formula	system	theory	remark	change in adsorption energy from the clean surface (positive if weaker) [eV]
(CH3)2NNH2 on (111)-oriented rhodium with a preadsorbed MeCp density of 1.9 × 10¹⁴ cm⁻²	A = 1.57 nm²	rev-vdW-DF2	this method missed its lab check on clean surfaces; the clean surface's cell may differ in width	0.46
WOF3 adsorbed on Si-terminated tetragonal WSi2(112) precovered with 12.1 O per nm²	1.24 nm² cell	optB88-vdW//rev-vdW-DF2	the same calculation in rev-vdW-DF2 missed its lab check on clean surfaces; the surface itself rearranges; the layer rearranges into a higher form than its reference, and a lower one may exist; an adsorbed state may be short-lived; may include a further rebuilding of the surface	1.53
adsorbed AlH(CH3)2 on RhAl(110) (mixed Al/Rh termination, PF3 precoverage 3.0 nm⁻²)	A = 1.01 nm²	rev-vdW-DF2	this method missed its lab check on clean surfaces; a bond is so stretched that an adsorbate may be little more than its pieces	0.25
SiH3CH3 adsorbed on Si-terminated CoSi2(111) precovered with 2.7 Me-amd per nm²	1.49 nm² cell, Me-amd: N,N'-dimethylacetamidinate	rev-vdW-DF2	this method missed its lab check on clean surfaces; the layer rearranges into a lower form than its reference; the layer has a lower arrangement that the search missed; the clean surface's cell may differ in width	-0.19
NH2 adsorbate on Mo(110) precovered with ethylcyclopentadienyl at an areal density of 2.3 nm⁻²	A = 1.75 nm²	rev-vdW-DF2	this method missed its lab check on clean surfaces; the clean surface's cell may differ in width	0.30
Si3H8 on Si-terminated NbSi2(10-12) with 5.2 I atoms per nm² preadsorbed	A = 1.53 nm²	RPBE//rev-vdW-DF2	the same calculation in rev-vdW-DF2 missed its lab check on clean surfaces; an adsorbed state may be short-lived; it may split as it lands; it binds differently on the clean surface	0.73
MoCl5(ads) on Si-terminated t-MoSi2(112) (Cl precoverage = 4.8 nm⁻²)	A = 1.24 nm²	optB88-vdW//rev-vdW-DF2	the same calculation in rev-vdW-DF2 missed its lab check on clean surfaces; the surface itself rearranges; the layer rearranges into a higher form than its reference, and a lower one may exist; it may split as it lands; an adsorbed state may be short-lived	2.11
H2 on (0001)-oriented ruthenium with a preadsorbed MeCp density of 2.5 × 10¹⁴ cm⁻²	A = 1.59 nm²	optB88-vdW//rev-vdW-DF2	the same calculation in rev-vdW-DF2 missed its lab check on clean surfaces; an adsorbed state may be short-lived; it may split as it lands; the clean surface's cell may differ in width	0.17
Pt(CH3)3Cp adsorbed on Si-terminated PtSi(011) (axes b < a < c) precovered with 15.8 Si per nm²	1.58 nm² cell	optB88-vdW//rev-vdW-DF2	the same calculation in rev-vdW-DF2 missed its lab check on clean surfaces; the search may have missed a lower arrangement of the layer; it binds differently on the clean surface	0.13
Ti(N(CH3)2)2Cl2 adsorbed on Al-terminated γ-TiAl(110) precovered with 3.7 N(CH3)2 per nm²	A = 1.37 nm²	optB88-vdW//rev-vdW-DF2	the same calculation in rev-vdW-DF2 missed its lab check on clean surfaces; it binds differently on the clean surface	1.57
adsorbed Al(CH3)2 on the Al-terminated RuAl(100) slab with a preadsorbed acac coverage of 2.5 nm⁻²	1.61 nm² cell, acac: acetylacetonate	RPBE//rev-vdW-DF2	the same calculation in rev-vdW-DF2 missed its lab check on clean surfaces; the clean surface's cell may differ in width	0.63
adsorbed Al(CH3)3 on IrAl(110) (mixed Al/Ir termination, CH3 precoverage 7.8 nm⁻²)	A = 1.02 nm²	rev-vdW-DF2	this method missed its lab check on clean surfaces; an adsorbed state may be short-lived; a bond is so stretched that an adsorbate may be little more than its pieces; it binds differently on the clean surface	1.32